Calculated properties

compound & space group & case & functional & remark & result \\
\hline
gas-phase dissociation Htriaz → (CH3)2CHNN + NHiPr & - & parent molecule: 1,3-diisopropyltriazene & CCSD(T)//ωB97X-D3(BJ) & not checked against measurements & BDE at 0 K 1.98 eV \\
the reaction AlH2(Me-amd)* → AlH(Me-amd)* + H* on Al/Ru-terminated RuAl(110) & - & Me-amd: N,N'-dimethylacetamidinate & harmonic transition-state theory on RPBE//rev-vdW-DF2 & - & log10 of the forward rate constant in s⁻¹ at 200 °C 11.4; log10 of the forward rate constant in s⁻¹ at 300 °C 11.8; log10 of the forward rate constant in s⁻¹ at 400 °C 12.0; log10 of the reactive uptake coefficient per gas-surface collision at T = 300 °C 0.0 \\
GaN & P63mc & ordered alloy with Mg on 1 of 8 Ga sites, wurtzite structure, neutral Ga7MgN8 cell of symmetry P3m1, in tension along [0001], other stresses relaxed & r²SCAN & run without spin, though a magnetic state lies lower at the highest stress & separation of the gallium–nitrogen neighbours most extended by the load at 12.5% applied tensile strain 2.231 angstrom; separation of the gallium–nitrogen neighbours most extended by the load at 13.6% applied tensile strain 2.323 angstrom; separation of the gallium–nitrogen neighbours most extended by the load at 15% applied tensile strain 2.420 angstrom \\
amorphous In-Ga-Zn oxide (In:Ga:Zn = 10:1:1) & - & In atom (bonded to 5 O; to 6 O without the defect; 3.59 Å from the defect) at interstitial H (charge -1; as H on metal; nearest metals In at 1.9 Å, In at 2.0 Å, Zn at 2.5 Å, In at 3.0 Å and In at 3.6 Å) & HSE06 on r2SCAN geometries & such values missed their lab check, which had only other elements; a learned potential made the glass; usually not the lowest form at this charge & ¹¹⁵In quadrupole coupling C_Q (eQV_zz/h) -284 MHz \\
uncovered (111) face of rhodium & - & N atom (bonded to H and 2 C, and to Rh of the surface) of intact adsorbed HNEt2, coverage 1.01 per nm² & r2SCAN on r2SCAN+rVV10 geometries & - & initial-state Bader charge of N (no core hole) -1.09 e; Bader charge of N with the core hole (hole charge included) -1.18 e; core-hole-induced increase in the adsorbate's Bader electron count (overestimates CT) 0.48 \\
O_i in a-Ga-Zn-O (Ga:Zn = 1:2) & - & mean over sites & HISS & a learned potential made the glass; not checked against measurements, and a related check on crystals missed & (2-/0) defect level below the bottom of the conduction band 1.74 eV; (2-/0) defect level above the top of the valence band 1.93 eV \\
beta-gallium oxide & - & vanadium substitutional on Ga, charge +1, spin 1/2, on the Ga site with 6 O at a mean 2.00 Å, about Cs symmetry, nucleus: Ga with 4 O at 1.82 to 1.87 Å, 3.32 Å from the atom with the most spin, mean of 2 alike & HSE06 & the isotropic part lacks core polarization & gallium-69 contact hyperfine constant 44.9 MHz; anisotropic part (A∥ − a$_{iso}$)/2 of the ⁶⁹Ga hyperfine interaction 2.23 MHz \\
aluminum nitride & - & Li–Si complex (Li$_{\mathrm{Al}}$–Si$_{\mathrm{Al}}$), in its lowest form at each charge & HSE06 & the spin is unsure; not checked against measurements & (0/+) defect level above the top of the valence band 0.65 eV; pressure coefficient of the (+1/0) transition level relative to the valence band maximum -9 meV/GPa; pressure derivative of the (+1/0) level depth below the conduction-band minimum 52 meV/GPa \\
amorphous In-Zn oxide (In:Zn = 5:1) & - & O atom (neighbours Zn at 1.98 Å (which has 4 O), In at 2.14 Å (5 O), In at 2.15 Å (6 O), In at 2.39 Å (5 O)), defect-free, quenched sample 3, 1 eV broadening, energy scale calibrated to ZnO's measured peak & r2SCAN with half a core hole & not checked against measurements; a learned potential made the glass & oxygen K-edge photoabsorption cross section at peak 1 of 4 0.89 Mb; O K-edge XANES peak height (absolute cross section, 2nd of 4 peaks) 0.99 Mb; O K-edge XANES peak cross-section (peak 3 of 4) 0.87 Mb; O K-edge XAS intensity at the top of peak 4 of 4 (as a cross section) 0.57 Mb \\
β-Si$_3$N$_4$(0001) with F and NH coverages of 6.0 and 6.0 nm⁻², respectively & - & ligand transfer F* + HBr → Br* + HF, which hands Br to a top Si atom (originally bonded to 3 N and 1 F), 1.50 nm² cell & r2SCAN+rVV10 & - & ΔE$_{ZPE}$ for the barrier measured from the adsorbed state 0.02 eV; ΔZPE‡ (separated reactants → TS) 0.05 eV; zero-point energy contribution to the adsorption energy prior to reaction 0.03 eV; zero-point contribution to the reaction energy with reactants and products both at infinite separation 0.04 eV \\
SnCl$_4$ + CH$_3$CH$_2$OH → Sn(CH$_3$CH$_2$O)Cl$_3$ + HCl (gas-phase protonolysis) & - & - & r2SCAN-D4//ωB97X-D3(BJ) & the same calculation in ωB97M-V missed its lab check on activation energies; the saddle lies below the separated products & activation enthalpy at 298 K relative to the separated reactants on the singlet surface 26.4 kJ mol⁻¹ \\
B/P co-doped amorphous silica (3 B and 2 P per 14 Si, Si$_{28}$B$_6$P$_4$O$_{75}$ supercell) & - & reaction P-O + HCl → P-Cl + H-O of one molecule with one P-O bond, at one 1.56 Å bond picked as typical, with the attacked P bonded to 4 O, and the leaving O to 1 P and 1 Si at an angle of 147° to the bond & r2SCAN on r2SCAN+rVV10 geometries & the same calculation in r2SCAN+rVV10 missed its lab check on reaction energies; the glass is a bond-switching model & reaction energy ΔE referenced to the isolated molecule and the bare glass, negative if favorable 0.69 eV \\
amorphous multicomponent oxide with In, Ga and Zn cations in a mole ratio of 1:4:1 & - & O atom (bonded to 3 Ga; 2.47 Å from the defect) at interstitial H (charge -1; as H on metal; nearest metals Ga at 1.6 Å, Zn at 1.8 Å, Ga at 2.8 Å, Ga at 2.9 Å and Ga at 3.0 Å) & LAK on r2SCAN geometries & such values missed their lab check; a learned potential made the glass; usually not the lowest form at this charge & electric quadrupole coupling constant C_Q of the O-17 nucleus 6.70 MHz \\
CH$_3$NH$_2$* → CH$_3$* + NH$_2$* on Si-terminated Mo$_5$Si$_3$(110) & - & - & optB88-vdW//rev-vdW-DF2 & the same calculation in rev-vdW-DF2 missed its lab check; only an estimate, as no saddle converged & activation energy from the adsorbed reactant 1.43 eV; transition-state energy relative to the gas-phase reactant 0.32 eV \\
amorphous Al2SiO5 & - & reaction Al-O + H2 → Al-H + H-O of one molecule with one Al-O bond, at one 1.74 Å bond picked as typical, with the attacked Al bonded to 4 O, and the leaving O to 3 Al at angles of 100° and 129° to the bond, at the transition state & r2SCAN+rVV10 & a learned potential made the glass; other bonds change too; the attacked bond doesn't fully break; a higher saddle may lie on the way & net charge on the attacked Al by Bader partitioning 2.49 e; AIM charge on the departing oxygen atom -1.56 e; Bader effective charge of the attacking H atom from the molecule -0.69 e; net Bader charge on the transferring H 0.57 e \\
Ta$_4$N$_5$ & No. 87 & Sb substitutional on Ta (Sb$_{\mathrm{Ta}}$) & r²SCAN & - & Bader charge on Sb 2.37 e; Sb magnetic moment 0 μ_B; V$_{rel}$ 5.7 Å^3; minimum Sb-N distance 2.10 angstrom \\
SiO$_2$(101) (α-cristobalite, 4.9 single silanols/nm²) & - & band of the bend of OH bonded to Hf and Si (mixed with the Si-O stretch of OH bonded to Si; bend of OH bonded to Si; the higher in wavenumber of 2 such; 2 modes per cell) at the reacting site before the step Hf-O-H* + SiH(NMe2)3 → Hf-O-SiH(NMe2)2* + HNMe2 (earlier: HfCl4 binds at O-H and loses Cl as HCl, then H2O replaces the grafted group's Cl with OH, releasing HCl (three times)), 1.6 nm² cell & r2SCAN+rVV10 & such values missed their lab check in r2SCAN+rVV10 & min. harmonic freq. in the band 996 1/cm; upper end of the band's harmonic frequency range 1015 1/cm; vibrational wavenumber (harmonic, probing field normal to the surface) 996 1/cm; band position (harmonic, electric vector parallel to the surface) 1005 1/cm \\
Si dangling bond backed by three C near the nitrided SiO$_2$/4H-SiC interface on the polar faces & - & 0.7 Å into the 4H-SiC from interface 1, the Si face, (0001), of 4H-SiC against nitrided SiO2, total charge 0, reaction: Si-H + HCl → Si-Cl + H2 & HISS + transition-state theory with a kT/h prefactor & one path at one site in one model; the products have a lower arrangement; not checked against measurements & log10 of the ZPE-corrected reverse rate constant in s⁻¹ at 125 °C -4.0; log10 of the ZPE-corrected reverse rate constant in s⁻¹ at 400 °C 3.1 \\
a free-standing (110) film of 8 cation layers cut from monoclinic (P21/c) Hf0.5Zr0.5O2 & - & Hf and Zr in alternate planes, with 1 × (O replaced by 2 Cl) on each face per 38 Å² cell & r2SCAN+rVV10 & the same calculation in HSE06 missed its lab check; the k-mesh can miss a band edge & depth of the bulk valence band maximum below the higher of the two surface vacuum levels 8.90 eV; bulk-referenced ionization potential on the side with the lower vacuum level 8.76 eV \\
GaAs(110) slab with a single H adsorbed on every top-layer As and a single OH on every top-layer Ga & - & band of the rock of CH3 bonded to Si (the highest in wavenumber of 3 such; 3 modes per cell) at the reacting site after the step O-H* + SiMe3(NMe2) → O-SiMe3* + HNMe2, 1.4 nm² cell & r2SCAN+rVV10 & the product may have lower forms & intensity-weighted mean harmonic frequency 854 1/cm; ν̃_harm with H replaced by ²H 728 1/cm \\
Si on Ga's site near the interface of amorphous Al2O3 on β-Ga2O3(-201) & - & 2.3 Å into the β-Ga2O3 from interface 1 & r²SCAN & one site in one model; shallow levels aren't counted & stable charge across the gap of β-Ga2O3 1 e \\
C2 dissociation (C2* → 2 C*) on the mixed Al/Co termination of CoAl(110) & - & - & harmonic transition-state theory on optB88-vdW//rev-vdW-DF2 & the same calculation in rev-vdW-DF2 missed its lab check on barriers; the saddle has no imaginary mode on a rigid slab; the surface itself rearranges & common logarithm of the rate constant of the back reaction in s⁻¹ per site, at 300 °C and unit coverages -1.1 \\
reaction TiCpCl3* → Ti(cyclo[CCHCHCHCH])Cl3* + H* on Al-terminated γ-TiAl(110) precovered with 5.8 C2H5 per nm² & - & 1.37 nm² cell & harmonic transition-state theory on optB88-vdW//rev-vdW-DF2 & the same calculation in rev-vdW-DF2 missed its lab check on clean surfaces' barriers; the surface itself rearranges; may include a further rebuilding of the surface; may be too fast, as any rise to the separated fragments isn't counted & log10 of the forward rate constant in s⁻¹ at 200 °C -16.2; log10 of the forward rate constant in s⁻¹ at 300 °C -11.3; log10 of the forward rate constant in s⁻¹ at 400 °C -7.8; base-10 logarithm of the reaction probability per incident gas molecule at 300 °C, if not blocked by the layer -22.0 \\
amorphous InZnO_x (In/Zn = 1/5) & - & Zn atom (bonded to 4 O; 3.24 Å from the defect) at an O vacancy holding one H (charge +1; as H on metal; the missing O was bonded to 4 Zn; nearest metals Zn at 1.9 Å, Zn at 2.0 Å, Zn at 2.0 Å, Zn at 2.6 Å and In at 3.0 Å) & r²SCAN & not checked against measurements; a learned potential made the glass; without the cell's charged background, about 0.2 eV higher per unit of positive charge; with the core hole its sign may differ & initial-state zinc 1s core-electron binding energy minus its mean value in the film without defects 0.10 eV; initial-state chemical shift of the Zn 1s XPS binding energy from the same atom's defect-free value -0.03 eV \\